First-principles data

According to DFT (r2SCAN), a solid solution of tantalum in rhodium at a temperature of 550 K has a free energy change per solute atom on segregation from the bulk to grain boundaries of -0.189 eV, a grain boundary segregation energy for the lowest-energy site of -0.204 eV and a solute misfit volume of 3.491 Å3.